{"formula": "gas-phase ligand exchange Ir(acac)(CO)2 + Al(C2H5)3 → Ir(C2H5)(CO)2 + Al(C2H5)2(acac)", "case": "acac: acetylacetonate", "xc": "ωB97M-V//ωB97X-D3(BJ)", "remark": "not checked against measurements", "heat of reaction ΔH at 298 K [kJ mol⁻¹]": -102.4, "ΔrG(100 °C, 1 bar) [kJ mol⁻¹]": -99.8, "ΔrG(200 °C, 1 bar) [kJ mol⁻¹]": -99.5, "ΔrG(300 °C, 1 bar) [kJ mol⁻¹]": -99.4, "ΔrG(400 °C, 1 bar) [kJ mol⁻¹]": -99.3}
{"formula": "gas-phase reaction ZrF4 + H2O → ZrF3(OH) + HF", "xc": "ωB97M(2)//PBE0-D3(BJ)", "remark": "not checked against measurements", "heat of reaction at 298 K (ΔH, negative if exothermic) [kJ mol⁻¹]": 42.4}
{"formula": "the gas-phase reaction HfCl4 → HfCl3 + Cl", "xc": "r²SCAN-D4//PBE0-D3(BJ)", "remark": "not checked against measurements", "ΔH_rxn at 298 K [kJ mol⁻¹]": 505.4}
{"formula": "the gas-phase ligand exchange ScBr3 + AlH3 → ScHBr2 + AlH2Br", "xc": "PW6B95-D3(BJ)//ωB97X-D3(BJ)", "remark": "not checked against measurements", "heat of reaction ΔH at 298 K [kJ mol⁻¹]": 61.9}
{"formula": "gas-phase reaction TaH5 + HF → TaH4F + H2", "xc": "CCSD(T)//PBE0-D3(BJ)", "heat of reaction at 298 K (ΔH, negative if exothermic) [kJ mol⁻¹]": -228.5}
{"formula": "gas-phase reaction Ti(nPr)(NMe2)3 → TiH(NMe2)3 + propene", "xc": "ωB97M(2)//PBE0-D3(BJ)", "remark": "not checked against measurements", "heat of reaction at 298 K (ΔH, negative if exothermic) [kJ mol⁻¹]": 110.1}
{"formula": "homogeneous gas reaction MoOCl4 + N2H4 → Mo(NH2NH)(OH)Cl4 (addition route)", "xc": "PW6B95-D3(BJ)//ωB97X-D3(BJ)", "remark": "not checked against measurements", "heat of reaction ΔH at 298 K [kJ mol⁻¹]": -27.0}
{"formula": "gas-phase reaction Hf(CH3)2Cp2 + Si(OH)(OSiH3)3 → Hf(OSi(OSiH3)3)(CH3)Cp2 + CH4", "case": "second reactant: a molecular model of a lone silanol; surface modeled: silica", "xc": "PW6B95-D3(BJ)//ωB97X-D3(BJ)", "remark": "not checked against measurements", "heat of reaction ΔH at 298 K [kJ mol⁻¹]": -218.7}